Computed values

Compound	Symmetry	Method	PBEsol+U+V band gap [eV]
FeP₂O₄F₄	C2, no. 5	PBEsol+U+V (U and V by linear response)	4.93